amorphous indium zinc oxide with an atomic In:Zn ratio of 1:3, O atom (bonded to 1 In and 3 Zn; 3.84 Å from the defect) at two interstitial H from a split H2 (charge 0; as one H on metal and a hydroxyl; the metals nearest to either H are Zn at 1.6 Å, Zn at 2.3 Å, Zn at 2.4 Å, Zn at 2.4 Å and Zn at 2.6 Å) by LAK on r2SCAN geometries (remark: such values missed their lab check; a learned potential made the glass) → nuclear quadrupole coupling constant C_Q of ¹⁷O 1.94 MHz
amorphous gallium zinc oxide with an atomic Ga:Zn ratio of 1:1, O atom (bonded to 2 Ga and 1 Zn at 1.87 to 1.95 Å), defect-free, quenched sample 8 by LAK on r2SCAN geometries (remark: such values missed their lab check; a learned potential made the glass) → nuclear quadrupole coupling constant C_Q of ¹⁷O 5.30 MHz
non-crystalline Ga2O3, O atom (bonded to 3 Ga; 2.86 Å from the defect) at an O vacancy (charge 0; the missing O was bonded to 3 Ga; nearest metals Ga at 1.6 Å, Ga at 1.7 Å, Ga at 1.8 Å, Ga at 3.2 Å and Ga at 3.4 Å) by DFT (r2SCAN) (remark: such values missed their lab check; a learned potential made the glass) → nuclear quadrupole coupling constant C_Q of ¹⁷O 4.24 MHz, EFG asymmetry parameter η 0.25
amorphous indium gallium oxide with an atomic In:Ga ratio of 1:2, O atom (bonded to 2 In and 1 Ga at 1.85 to 2.18 Å), defect-free, quenched sample 7 by LAK on r2SCAN geometries (remark: such values missed their lab check; a learned potential made the glass) → nuclear quadrupole coupling constant C_Q of ¹⁷O -2.58 MHz
amorphous gallium zinc oxide with an atomic Ga:Zn ratio of 2:1, O atom (bonded to 2 Ga and 1 Zn; 3.48 Å from the defect) at an O vacancy holding two H (charge +2; as one H on metal and a hydroxyl; the missing O was bonded to 2 Ga and 1 Zn; nearest metals Zn at 1.7 Å, Ga at 1.8 Å, Ga at 3.1 Å, Ga at 3.3 Å and Ga at 3.3 Å) by LAK on r2SCAN geometries (remark: such values missed their lab check; a learned potential made the glass; includes a lasting rearrangement of the glass) → nuclear quadrupole coupling constant C_Q of ¹⁷O 4.75 MHz
amorphous In-Ga-Zn oxide (In:Ga:Zn = 2:1:3), O atom (bonded to 2 In and 2 Zn; 2.57 Å from the defect) at interstitial H (charge -1; as H on metal; nearest metals Zn at 1.7 Å, Zn at 1.7 Å, Zn at 2.5 Å, Zn at 2.7 Å and In at 3.0 Å) by LAK on r2SCAN geometries (remark: such values missed their lab check; a learned potential made the glass; usually not the lowest form at this charge; includes a lasting rearrangement of the glass) → nuclear quadrupole coupling constant C_Q of ¹⁷O 2.81 MHz
In-Ga-Zn oxide (amorphous, 3:2:1 metal atomic ratio), O atom (bonded to 2 In, 1 Ga and 1 Zn; 3.93 Å from the defect) at interstitial H (charge -1; as a hydroxyl; nearest metals Ga at 2.4 Å, Ga at 2.5 Å, In at 2.6 Å, In at 2.9 Å and Ga at 3.3 Å) by LAK on r2SCAN geometries (remark: such values missed their lab check; a learned potential made the glass; metals trap two of the electrons, and in HSE06 such forms are almost never as stable as charge +1) → nuclear quadrupole coupling constant C_Q of ¹⁷O 2.95 MHz
amorphous gallium zinc oxide with an atomic Ga:Zn ratio of 1:2, O atom (bonded to 4 Zn; 3.51 Å from the defect) at an O vacancy (charge +2; the missing O was bonded to 2 Ga and 1 Zn; nearest metals Zn at 2.8 Å, Ga at 2.9 Å, Ga at 3.0 Å, Zn at 3.0 Å and Ga at 3.3 Å) by LAK on r2SCAN geometries (remark: such values missed their lab check; a learned potential made the glass; includes a lasting rearrangement of the glass; the sign means little, as η is near 1) → nuclear quadrupole coupling constant C_Q of ¹⁷O 2.57 MHz
amorphous In-Zn oxide (In:Zn = 5:1), O atom (bonded to 3 In and 1 Zn at 2.08 to 2.32 Å), defect-free, quenched sample 7 by LAK on r2SCAN geometries (remark: such values missed their lab check; a learned potential made the glass) → nuclear quadrupole coupling constant C_Q of ¹⁷O 1.61 MHz
amorphous Ga-Zn oxide (Ga:Zn = 5:1), O atom (bonded to 3 Ga; 2.78 Å from the defect) at an O vacancy with one H 2.2 Å away (charge -1; as H on metal; the missing O was bonded to 2 Ga and 1 Zn; the metals nearest to the vacant site are Ga at 1.6 Å, Ga at 1.7 Å, Zn at 2.4 Å, Ga at 3.0 Å and Ga at 3.1 Å) by HSE06 on r2SCAN geometries (remark: such values missed their lab check; a learned potential made the glass; metals trap two of the electrons) → nuclear quadrupole coupling constant C_Q of ¹⁷O 6.28 MHz
amorphous indium zinc oxide with an atomic In:Zn ratio of 1:2, O atom (bonded to 2 In and 3 Zn at 2.00 to 2.49 Å), defect-free, quenched sample 3 by r2SCAN with semicore states (remark: such values missed their lab check; a learned potential made the glass) → nuclear quadrupole coupling constant C_Q of ¹⁷O 3.16 MHz
amorphous In-Ga-Zn oxide (In:Ga:Zn = 4:1:1), O atom (bonded to 3 In; 3.76 Å from the defect) at an O vacancy with one H 2.6 Å away (charge -1; as H on metal; the missing O was bonded to 3 In and 1 Zn; the metals nearest to the vacant site are Ga at 1.7 Å, In at 1.7 Å, In at 2.5 Å, In at 2.9 Å and Zn at 3.2 Å) by HSE06 on r2SCAN geometries (remark: such values missed their lab check; a learned potential made the glass; metals trap two of the electrons, and in HSE06 such forms are almost never as stable as charge +1) → nuclear quadrupole coupling constant C_Q of ¹⁷O 6.15 MHz
amorphous indium zinc oxide with an atomic In:Zn ratio of 1:5, O atom (bonded to 4 Zn at 1.99 to 2.03 Å), defect-free, quenched sample 3 by LAK on r2SCAN geometries (remark: such values missed their lab check; a learned potential made the glass) → nuclear quadrupole coupling constant C_Q of ¹⁷O 2.31 MHz
In-Ga-Zn oxide (amorphous, 1:4:1 metal atomic ratio), O atom (bonded to 2 Ga and 1 Zn; to 3 Ga without the defect; 2.88 Å from the defect) at an O vacancy holding one H (charge -1; as H on metal; the missing O was bonded to 3 Ga; nearest metals Ga at 1.5 Å, Ga at 2.1 Å, Ga at 2.4 Å, Ga at 3.7 Å and Ga at 3.8 Å) by LAK on r2SCAN geometries (remark: such values missed their lab check; a learned potential made the glass; metals trap two of the electrons, and in HSE06 such forms are almost never as stable as charge +1) → nuclear quadrupole coupling constant C_Q of ¹⁷O 4.52 MHz
amorphous indium gallium oxide with an atomic In:Ga ratio of 1:5, O atom (bonded to 1 In and 2 Ga at 1.88 to 2.14 Å), defect-free, quenched sample 8 by r2SCAN with semicore states (remark: such values missed their lab check; a learned potential made the glass) → nuclear quadrupole coupling constant C_Q of ¹⁷O 5.42 MHz
amorphous In-Zn oxide (In:Zn = 2:1), O atom (bonded to 3 In and 1 Zn; 2.71 Å from the defect) at an O vacancy holding one H (charge -1; as H on metal; the missing O was bonded to 2 In and 2 Zn; nearest metals Zn at 2.1 Å, Zn at 2.2 Å, In at 2.5 Å, In at 2.5 Å and In at 3.2 Å) by DFT (r2SCAN) (remark: such values missed their lab check; a learned potential made the glass; the structure isn't a minimum in HSE06; it may ionize in a larger cell; metals trap two of the electrons, and in HSE06 such forms are almost never as stable as charge +1; includes a lasting rearrangement of the glass) → nuclear quadrupole coupling constant C_Q of ¹⁷O -1.84 MHz, EFG asymmetry parameter η 0.82